Simulation summary

r2SCAN gives MgZr2S4 in Fd-3m a theoretical band gap of 0.00 eV.
r2SCAN+rVV10 gives AgVF6 in R-3 a formation energy of -2.56 eV per atom.
r2SCAN predicts that orthorhombic Mg₃Ag₂Sn₃ in Imm2 has a cell volume per atom of 23.8 Å^3/atom.
r2SCAN+D4 predicts that rhombohedral RhTe₆I₃ in R3̄c has a formation energy of -0.24 eV per atom.